Relaxed structures from a DFT study of interstitial Na at the Cd core of the Frank partial of interstitial type in CdTe (F-43m)

They can include metastable forms and reference structures, such as a clean host or a free molecule. Learned potentials proposed many of the starting structures, and made any amorphous part.

The defect in the dipole's cell (Cd312NaTe312), relaxed in r2SCAN:
625
Lattice="24.1519 -24.6526 0.0031 23.9229 24.6526 -0.1369 0 0 18.5481" pbc="T T T"
Te 25.305 3.317 -0.051
Te 33.549 3.316 -0.067
Cd 28.027 4.236 -0.056
Cd 35.854 5.048 -0.067
Te 19.863 7.142 -0.061
Te 28.04 7.094 -0.088
Cd 22.587 8.013 -0.076
Cd 17.412 12.198 -0.073
Cd 30.622 -14.753 -0.031
Te 14.679 -12.529 0.001
Te 30.635 -11.935 -0.034
Cd 33.405 -11.334 -0.036
Cd 25.295 -10.849 -0.039
Te 33.373 -8.474 -0.043
Te 17.35 -8.413 -0.016
Cd 12.046 -8.163 0.013
Te 25.324 -8.01 -0.039
Cd 36.154 -7.943 -0.016
Cd 19.924 -7.163 -0.03
Cd 28.026 -7.11 -0.043
Te 12.217 -5.337 0.041
Cd 6.765 -5.102 0.002
Te 36.073 -5.035 0.039
Te 19.952 -4.303 -0.027
Te 28.062 -4.259 -0.045
Cd 22.624 -3.303 -0.034
Te 6.72 -2.282 -0.013
Te 30.875 -0.528 0.002
Te 22.611 -0.446 -0.037
Cd 17.051 0.317 -0.034
Cd 33.613 0.354 -0.03
Cd 25.331 0.464 -0.03
Te 17.013 3.329 0.019
Cd 19.74 4.256 -0.035
Te 11.857 8.568 0.022
Cd 14.697 8.779 -0.029
Te 14.636 11.653 -0.045
Cd 11.825 5.809 0.288
Cd 37.746 1.972 1.12
Cd 40.615 -1.309 2.018
Te 8.087 1.56 2
Na 37.48 -2.972 2.069
Te 43.184 -2.348 2.113
Cd 13.674 -1.036 2.087
Cd 45.51 2.402 2.115
Cd 39.961 5.767 2.144
Cd 34.554 8.685 2.149
Cd 24.137 23.233 2.138
Te 40.204 -5.761 2.166
Cd 42.976 -5.154 2.157
Te 15.996 -4.682 2.23
Cd 8.068 -1.238 2.213
Te 40.376 1.446 2.208
Cd 5.387 2.401 2.168
Te 12.857 4.119 2.23
Cd 32.132 4.288 2.24
Te 37.4 4.515 2.234
Te 23.957 7.081 2.244
Te 32.099 7.189 2.205
Cd 26.661 8.019 2.23
Te 26.725 10.871 2.207
Te 18.643 11.083 2.242
Te 34.682 11.531 2.174
Cd 21.374 11.866 2.223
Cd 29.39 11.896 2.192
Te 21.411 14.706 2.196
Te 29.452 14.751 2.178
Cd 24.104 15.604 2.186
Cd 32.038 15.962 2.177
Cd 16.081 16.055 2.215
Te 24.104 18.438 2.16
Cd 26.758 19.419 2.166
Te 24.216 -23.251 2.259
Te 21.389 -19.44 2.284
Cd 24.015 -18.422 2.279
Te 16.008 -16.071 2.305
Te 31.926 -15.739 2.278
Te 23.956 -15.599 2.283
Cd 18.604 -14.903 2.291
Cd 26.614 -14.642 2.278
Te 34.688 -12.336 2.311
Te 18.648 -12.071 2.296
Cd 13.282 -11.753 2.322
Te 26.613 -11.815 2.283
Cd 29.313 -10.962 2.284
Cd 21.258 -10.926 2.285
Te 37.433 -9.041 2.292
Te 21.299 -8.08 2.286
Te 29.318 -8.128 2.284
Cd 15.935 -7.54 2.271
Cd 32.072 -7.456 2.282
Cd 23.968 -7.08 2.284
Te 8.221 -5.861 2.295
Te 31.913 -4.571 2.289
Te 24.01 -4.231 2.28
Cd 18.549 -3.394 2.292
Cd 26.712 -3.308 2.285
Te 2.848 -2.397 2.304
Te 18.498 -0.509 2.292
Te 26.745 -0.457 2.287
Cd 29.467 0.443 2.31
Cd 21.2 0.475 2.277
Te 21.16 3.337 2.282
Te 29.436 3.306 2.264
Cd 23.898 4.228 2.27
Cd 15.646 4.593 2.262
Te 5.056 5.213 2.26
Cd 7.701 6.106 2.268
Te 15.838 7.514 2.276
Cd 18.591 8.221 2.257
Cd 13.344 12.737 2.275
Te 13.42 -8.915 2.35
Cd 10.797 -4.599 2.355
Cd 34.591 -3.942 2.39
Te 10.877 -1.762 2.45
Te 34.875 -0.959 2.371
Cd 10.539 9.489 2.372
Cd 36.996 0.035 4.116
Te 39.147 -1.983 4.388
Cd 11.785 5.482 4.443
Cd 25.521 -22.233 4.532
Cd 44.424 -1.399 4.452
Te 4.016 1.446 4.467
Te 44.317 1.402 4.455
Cd 8.98 2.368 4.529
Te 41.394 5.09 4.476
Te 28.042 7.094 4.547
Te 35.957 7.92 4.469
Cd 30.715 8.115 4.522
Cd 38.487 9.275 4.485
Te 22.68 10.867 4.54
Te 30.758 10.988 4.51
Cd 25.373 11.8 4.525
Cd 33.291 12.327 4.495
Te 25.427 14.646 4.502
Te 17.372 15.011 4.525
Cd 28.09 15.644 4.496
Cd 20.122 15.702 4.514
Te 20.122 18.525 4.473
Te 28.107 18.485 4.473
Cd 22.811 19.415 4.478
Te 22.886 22.244 4.461
Te 25.307 -19.41 4.589
Cd 20.086 -18.513 4.611
Cd 27.944 -18.435 4.583
Te 20.005 -15.705 4.612
Te 27.928 -15.615 4.591
Cd 30.613 -14.753 4.58
Cd 22.635 -14.65 4.604
Te 14.691 -12.538 4.627
Te 30.635 -11.934 4.601
Te 22.625 -11.82 4.608
Cd 33.398 -11.296 4.63
Cd 17.241 -11.235 4.603
Cd 25.294 -10.849 4.606
Te 9.499 -9.485 4.637
Te 17.331 -8.388 4.589
Te 33.373 -8.448 4.616
Te 25.324 -8.01 4.606
Cd 36.156 -7.916 4.603
Cd 19.92 -7.176 4.604
Cd 28.025 -7.112 4.612
Cd 6.796 -5.07 4.591
Te 36.107 -5.015 4.61
Cd 38.985 -4.8 4.576
Te 19.96 -4.316 4.592
Te 28.053 -4.261 4.62
Cd 14.684 -3.938 4.623
Cd 22.629 -3.304 4.596
Te 6.841 -2.24 4.556
Cd 4.159 -1.372 4.592
Te 30.851 -0.535 4.641
Te 22.62 -0.449 4.588
Cd 17.101 0.417 4.618
Cd 25.337 0.464 4.602
Cd 41.677 2.301 4.563
Te 25.31 3.316 4.588
Te 33.544 3.327 4.566
Te 16.966 3.37 4.581
Cd 28.031 4.237 4.582
Cd 19.721 4.257 4.591
Cd 35.848 5.069 4.569
Te 8.976 5.174 4.591
Te 19.862 7.142 4.578
Cd 22.588 8.012 4.563
Te 11.841 8.329 4.623
Cd 14.649 8.744 4.581
Te 14.6 11.614 4.595
Cd 17.378 12.169 4.551
Cd 12.023 -8.119 4.668
Te 12.131 -5.285 4.742
Cd 30.774 -3.411 4.666
Te 14.585 -1.079 4.676
Cd 33.569 0.376 4.66
Te 11.722 1.769 4.935
Cd 11.559 -1.091 5.075
Cd 37.743 2.016 5.729
Cd 43.009 -5.157 6.808
Te 43.138 -2.348 6.762
Cd 40.553 -1.332 6.792
Te 7.679 1.403 6.792
Cd 45.592 2.398 6.756
Cd 39.96 5.789 6.789
Te 32.096 7.191 6.842
Cd 34.553 8.683 6.793
Te 26.725 10.87 6.844
Te 34.682 11.526 6.812
Cd 29.389 11.895 6.829
Te 21.414 14.702 6.829
Te 29.445 14.749 6.817
Cd 24.107 15.603 6.819
Cd 16.077 16.004 6.848
Cd 32.023 15.973 6.812
Te 24.122 18.438 6.79
Cd 26.78 19.422 6.789
Cd 24.172 23.248 6.761
Te 24.305 -23.233 6.88
Te 21.405 -19.446 6.923
Te 29.207 -19.395 6.914
Cd 24.025 -18.419 6.907
Te 16.002 -16.052 6.947
Te 31.909 -15.703 6.91
Te 23.972 -15.595 6.917
Cd 18.599 -14.885 6.925
Cd 26.633 -14.637 6.915
Te 34.691 -12.387 6.924
Te 18.636 -12.053 6.926
Cd 13.288 -11.774 6.944
Te 26.633 -11.807 6.919
Cd 21.252 -10.922 6.927
Cd 29.332 -10.937 6.92
Te 37.419 -9.04 6.917
Te 21.292 -8.076 6.926
Te 29.361 -8.098 6.923
Cd 15.965 -7.604 6.937
Cd 32.104 -7.349 6.936
Cd 23.961 -7.077 6.923
Te 8.161 -5.85 6.94
Te 40.254 -5.82 6.854
Te 16.084 -4.753 6.924
Te 32.149 -4.48 6.93
Te 23.993 -4.228 6.925
Cd 18.596 -3.379 6.912
Cd 26.693 -3.308 6.941
Te 2.884 -2.391 6.897
Cd 8.084 -1.408 6.942
Te 18.542 -0.501 6.913
Te 26.732 -0.456 6.93
Cd 21.23 0.481 6.907
Te 40.34 1.438 6.857
Cd 5.074 2.449 6.868
Te 21.153 3.343 6.909
Te 29.435 3.307 6.903
Cd 23.891 4.23 6.903
Cd 32.13 4.292 6.882
Te 37.397 4.54 6.869
Cd 7.716 6.157 6.899
Te 23.961 7.082 6.881
Te 15.813 7.502 6.913
Cd 26.665 8.019 6.865
Cd 18.584 8.219 6.893
Cd 10.542 9.419 6.914
Te 18.634 11.08 6.871
Cd 21.369 11.86 6.855
Cd 13.336 12.743 6.914
Te 13.433 -8.939 6.963
Cd 34.929 -3.795 6.981
Te 34.913 -0.864 6.988
Cd 29.456 0.444 6.957
Cd 15.906 4.547 6.971
Cd 10.69 -4.521 7.074
Te 12.979 4.727 7.096
Te 10.756 -1.751 7.59
Te 12.016 2.138 7.647
Cd 37.018 0.065 8.736
Te 14.536 -0.91 8.813
Cd 9.225 2.526 8.797
Te 38.999 -2.044 9.006
Cd 14.656 -3.754 9.149
Cd 44.432 -1.412 9.083
Te 44.324 1.396 9.063
Te 41.402 5.099 9.109
Te 35.96 7.916 9.11
Cd 38.482 9.287 9.133
Te 30.757 10.989 9.147
Cd 33.288 12.332 9.129
Te 25.417 14.638 9.141
Cd 28.079 15.632 9.136
Cd 20.138 15.71 9.149
Te 20.154 18.531 9.12
Te 28.077 18.47 9.12
Cd 22.839 19.424 9.11
Te 22.906 22.253 9.079
Cd 25.465 -22.221 9.246
Te 25.293 -19.399 9.234
Cd 20.095 -18.505 9.242
Cd 27.93 -18.427 9.234
Te 20.007 -15.697 9.24
Te 27.927 -15.61 9.239
Cd 30.617 -14.758 9.245
Cd 22.64 -14.651 9.235
Te 30.626 -11.941 9.242
Te 22.632 -11.82 9.24
Cd 33.395 -11.343 9.244
Cd 25.301 -10.845 9.236
Te 33.354 -8.489 9.24
Te 25.332 -8.006 9.237
Cd 36.132 -7.954 9.249
Cd 19.924 -7.162 9.247
Cd 28.034 -7.102 9.239
Cd 38.895 -4.837 9.153
Te 19.95 -4.301 9.25
Te 28.096 -4.253 9.24
Cd 30.835 -3.42 9.248
Cd 22.622 -3.302 9.249
Cd 4.068 -1.386 9.249
Te 22.611 -0.445 9.239
Cd 17.051 0.318 9.24
Cd 25.331 0.466 9.249
Te 3.943 1.432 9.223
Cd 41.686 2.313 9.18
Te 25.304 3.318 9.224
Te 33.542 3.334 9.205
Cd 28.026 4.237 9.219
Cd 19.74 4.256 9.238
Cd 35.852 5.06 9.217
Te 9.055 5.267 9.208
Te 19.862 7.141 9.21
Te 28.04 7.094 9.186
Cd 22.587 8.012 9.197
Cd 30.712 8.116 9.16
Cd 14.695 8.78 9.244
Te 22.674 10.866 9.176
Te 14.633 11.653 9.227
Cd 25.368 11.793 9.162
Cd 17.412 12.184 9.196
Te 17.39 15.018 9.168
Te 14.678 -12.526 9.275
Cd 17.243 -11.257 9.257
Te 9.5 -9.482 9.262
Te 17.35 -8.411 9.259
Cd 12.046 -8.163 9.285
Te 12.216 -5.336 9.314
Cd 6.766 -5.103 9.274
Te 36.074 -5.075 9.275
Te 6.724 -2.283 9.261
Te 30.85 -0.535 9.275
Cd 33.564 0.379 9.262
Te 17.012 3.33 9.293
Te 11.856 8.565 9.296
Cd 11.824 5.806 9.562
Cd 37.757 2.005 10.406
Cd 40.493 -1.367 11.289
Te 8.088 1.559 11.274
Te 40.25 -5.812 11.441
Cd 43.002 -5.144 11.435
Te 43.113 -2.337 11.383
Cd 13.677 -1.036 11.362
Cd 5.389 2.4 11.442
Cd 45.504 2.4 11.407
Cd 39.971 5.785 11.428
Cd 34.549 8.695 11.424
Te 34.68 11.539 11.449
Te 24.114 18.435 11.435
Cd 26.767 19.418 11.44
Cd 24.144 23.234 11.414
Te 24.213 -23.251 11.54
Cd 15.934 -7.538 11.545
Te 15.993 -4.681 11.504
Cd 8.071 -1.239 11.487
Te 40.377 1.418 11.477
Te 29.435 3.308 11.539
Te 12.856 4.115 11.504
Cd 23.898 4.229 11.545
Cd 32.129 4.297 11.519
Te 37.407 4.549 11.514
Cd 15.644 4.593 11.536
Te 5.054 5.211 11.534
Cd 7.7 6.102 11.541
Te 23.957 7.083 11.518
Te 32.097 7.196 11.48
Te 15.836 7.513 11.55
Cd 26.662 8.02 11.504
Cd 18.591 8.215 11.53
Te 26.725 10.871 11.481
Te 18.644 11.075 11.513
Cd 21.374 11.862 11.497
Cd 29.39 11.896 11.467
Cd 13.341 12.738 11.549
Te 21.414 14.701 11.47
Te 29.453 14.75 11.453
Cd 24.106 15.601 11.46
Cd 16.08 16.019 11.484
Cd 32.039 15.961 11.451
Te 21.395 -19.44 11.563
Cd 24.019 -18.417 11.556
Te 16.012 -16.056 11.581
Te 31.924 -15.743 11.552
Te 23.962 -15.593 11.558
Cd 18.61 -14.895 11.566
Cd 26.618 -14.629 11.553
Te 34.685 -12.344 11.586
Te 18.652 -12.064 11.57
Te 26.628 -11.801 11.558
Cd 13.281 -11.749 11.595
Cd 21.264 -10.922 11.56
Cd 29.328 -10.931 11.558
Te 37.425 -9.046 11.561
Te 13.418 -8.911 11.624
Te 21.305 -8.076 11.56
Te 29.354 -8.096 11.558
Cd 32.104 -7.365 11.554
Cd 23.974 -7.076 11.559
Te 8.221 -5.861 11.569
Cd 10.796 -4.6 11.629
Te 32.131 -4.497 11.563
Te 24.022 -4.227 11.555
Cd 34.911 -3.836 11.616
Cd 18.546 -3.392 11.567
Cd 26.729 -3.31 11.561
Te 2.854 -2.399 11.579
Te 34.862 -0.901 11.608
Te 18.497 -0.507 11.566
Te 26.746 -0.456 11.564
Cd 29.469 0.444 11.594
Cd 21.2 0.478 11.552
Te 21.159 3.339 11.557
Cd 10.538 9.482 11.646
Te 10.879 -1.762 11.725
Cd 37.046 0.031 13.211
Te 39.021 -2.045 13.604
Cd 38.89 -4.837 13.726
Cd 44.408 -1.41 13.7
Te 4.018 1.446 13.742
Te 44.286 1.396 13.733
Cd 11.784 5.478 13.717
Te 35.954 7.935 13.746
Te 20.139 18.521 13.747
Te 22.876 22.244 13.726
Cd 25.524 -22.233 13.808
Te 6.845 -2.241 13.831
Cd 41.634 2.289 13.845
Cd 8.983 2.367 13.804
Te 33.547 3.338 13.838
Cd 35.843 5.09 13.848
Te 41.395 5.083 13.755
Te 28.042 7.095 13.822
Cd 22.587 8.012 13.838
Cd 30.715 8.116 13.801
Cd 38.486 9.284 13.76
Te 22.679 10.867 13.815
Te 30.757 10.989 13.786
Cd 25.373 11.8 13.8
Cd 17.379 12.152 13.827
Cd 33.29 12.328 13.773
Te 25.428 14.645 13.778
Te 17.376 14.989 13.798
Cd 28.091 15.644 13.771
Cd 20.121 15.698 13.785
Te 28.109 18.485 13.75
Cd 22.823 19.414 13.753
Te 25.308 -19.41 13.865
Cd 20.085 -18.515 13.887
Cd 27.944 -18.435 13.857
Te 20.007 -15.706 13.886
Te 27.923 -15.616 13.865
Cd 30.608 -14.758 13.852
Cd 22.636 -14.648 13.879
Te 14.69 -12.53 13.902
Te 30.625 -11.939 13.874
Te 22.63 -11.818 13.882
Cd 33.385 -11.307 13.9
Cd 17.242 -11.232 13.877
Cd 25.3 -10.844 13.879
Te 9.498 -9.483 13.913
Te 33.354 -8.463 13.882
Te 17.331 -8.385 13.863
Cd 12.022 -8.119 13.944
Te 25.336 -8.004 13.879
Cd 36.136 -7.947 13.883
Cd 19.921 -7.174 13.876
Cd 28.038 -7.1 13.879
Cd 6.799 -5.071 13.866
Te 36.076 -5.066 13.929
Te 19.96 -4.314 13.864
Te 28.099 -4.251 13.882
Cd 14.682 -3.937 13.898
Cd 30.838 -3.419 13.878
Cd 22.629 -3.302 13.864
Cd 4.164 -1.372 13.867
Te 30.861 -0.533 13.919
Te 22.621 -0.446 13.862
Cd 17.1 0.418 13.892
Cd 33.579 0.38 13.888
Cd 25.34 0.465 13.877
Te 25.31 3.318 13.863
Te 16.965 3.371 13.855
Cd 28.032 4.238 13.857
Cd 19.721 4.257 13.866
Te 8.975 5.172 13.866
Te 19.861 7.142 13.854
Te 11.84 8.324 13.898
Cd 14.648 8.743 13.854
Te 14.597 11.612 13.869
Te 12.13 -5.284 14.017
Te 14.585 -1.079 13.951
Te 11.723 1.769 14.212
Cd 11.56 -1.091 14.35
Cd 37.707 2.038 14.832
Cd 40.55 -1.33 15.829
Te 40.256 -5.836 16.016
Te 43.131 -2.345 16.024
Cd 45.583 2.394 16.018
Cd 24.169 23.249 16.021
Cd 43.007 -5.153 16.066
Te 7.682 1.403 16.067
Te 40.263 1.419 16.128
Cd 5.078 2.449 16.141
Te 37.394 4.506 16.132
Cd 39.94 5.785 16.055
Te 32.097 7.188 16.119
Cd 26.665 8.019 16.14
Cd 34.55 8.685 16.075
Te 26.725 10.87 16.119
Te 34.681 11.528 16.09
Cd 21.369 11.86 16.13
Cd 29.389 11.895 16.105
Te 21.413 14.702 16.104
Te 29.445 14.749 16.093
Cd 24.107 15.604 16.094
Cd 16.08 15.99 16.116
Cd 32.023 15.973 16.088
Te 24.122 18.439 16.07
Cd 26.78 19.422 16.066
Te 24.298 -23.233 16.151
Te 21.407 -19.448 16.196
Te 29.209 -19.395 16.187
Cd 24.026 -18.418 16.181
Te 15.999 -16.055 16.218
Te 31.909 -15.703 16.182
Te 23.972 -15.594 16.192
Cd 18.596 -14.887 16.197
Cd 26.632 -14.635 16.19
Te 34.691 -12.388 16.194
Te 18.636 -12.055 16.199
Cd 13.287 -11.773 16.221
Te 26.635 -11.804 16.195
Cd 21.252 -10.923 16.199
Cd 29.334 -10.932 16.195
Te 37.421 -9.044 16.201
Te 13.433 -8.938 16.238
Te 21.293 -8.076 16.198
Te 29.367 -8.093 16.196
Cd 15.965 -7.604 16.211
Cd 32.11 -7.338 16.196
Cd 23.962 -7.076 16.191
Te 8.162 -5.85 16.217
Te 16.084 -4.753 16.198
Te 32.159 -4.469 16.2
Te 23.997 -4.227 16.19
Cd 18.596 -3.378 16.184
Cd 26.698 -3.307 16.184
Te 2.882 -2.391 16.167
Cd 8.085 -1.409 16.218
Te 34.959 -0.841 16.24
Te 18.542 -0.501 16.187
Te 26.74 -0.455 16.202
Cd 29.466 0.444 16.229
Cd 21.23 0.481 16.181
Te 21.153 3.343 16.184
Te 29.438 3.307 16.178
Cd 23.891 4.23 16.177
Cd 32.136 4.285 16.158
Cd 15.906 4.548 16.246
Cd 7.718 6.157 16.173
Te 23.961 7.083 16.156
Te 15.813 7.502 16.187
Cd 18.584 8.22 16.171
Cd 10.542 9.419 16.188
Te 18.634 11.08 16.153
Cd 13.336 12.739 16.192
Cd 10.691 -4.521 16.35
Cd 34.938 -3.771 16.252
Te 12.979 4.727 16.371
Te 10.757 -1.752 16.866
Te 12.017 2.139 16.924
Cd 37.139 0.087 17.884
Te 14.536 -0.91 18.087
Cd 9.226 2.528 18.072
Te 39.146 -2.04 18.239
Cd 38.957 -4.868 18.291
Cd 44.439 -1.4 18.331
Te 44.309 1.402 18.328
Te 22.908 22.255 18.343
Cd 14.658 -3.754 18.424
Cd 41.661 2.297 18.422
Te 41.392 5.088 18.37
Te 35.965 7.904 18.383
Cd 30.713 8.114 18.436
Cd 38.483 9.284 18.406
Te 30.758 10.987 18.423
Cd 25.368 11.794 18.437
Cd 33.287 12.331 18.406
Te 25.416 14.639 18.416
Cd 28.078 15.633 18.41
Cd 20.139 15.714 18.42
Te 20.136 18.536 18.39
Te 28.076 18.471 18.397
Cd 22.825 19.426 18.383
Cd 25.468 -22.22 18.512
Te 25.296 -19.399 18.507
Cd 20.083 -18.512 18.51
Cd 27.933 -18.425 18.508
Te 20.002 -15.703 18.513
Te 27.932 -15.608 18.512
Cd 22.634 -14.656 18.509
Te 22.627 -11.825 18.513
Cd 17.243 -11.259 18.53
Te 9.5 -9.483 18.538
Cd 30.782 -3.397 18.459
Cd 4.063 -1.387 18.521
Te 3.945 1.432 18.495
Te 9.056 5.269 18.483
Te 22.674 10.867 18.451
Te 17.386 15.035 18.451
